c-boron monoarsenide, oxygen interstitial, charge state 0, 1×10²⁰ defects per cm³
functional: PBEsol (partly with r2SCAN force constants) + T-matrix and Boltzmann transport
remark: the same calculation in r2SCAN missed its lab check; from a small supercell, whose images affect the defect strongly; rough, as an atom is too loosely held to be harmonic
reduction of the lattice thermal conductivity at 300 K: 83 %
added thermal resistivity at 300 K: 3.9 m K/kW

titanium (Ti) in P63/mmc, randomly located boron interstitial defects (B_i), defect-to-lattice-site ratio 3.1:100
functional: PBEsol
density: 4.72 g/cm³
volume change from the perfect crystal with as many sites (uncertain by 0.5 points or more): 1.4 %

Mg + In system (two neutral atoms in free space), lowest state identified, negative values mean the indium end is negative
functional: scalar-relativistic r2SCAN
dipole moment (1.1 Å apart): -0.72 D
dipole moment (1.2 Å apart): -0.80 D
dipole moment (1.3 Å apart): -0.90 D
dipole moment (1.4 Å apart): -1.01 D
dipole moment (1.5 Å apart): -1.13 D
dipole moment (1.6 Å apart): -1.25 D

rupture of the silicon–carbon bond of the low-k organosilicate model compound Si(OH)2F-CH3 by the HF2⁻ anion in an aqueous medium, 3 more waters included explicitly, 1 mol dm⁻³ etchant, proceeds directly with no adduct
functional: LC-ωPBE-D3(BJ)/SMD//B3LYP-D4
remark: this method missed its lab check
Gibbs energy barrier at 25 °C (largest rise from the reactants or any minimum reached first): 150.1 kJ/mol
log10 of the Eyring rate per bond in s⁻¹ (25 °C, 1 mol/L of etchant): -13.5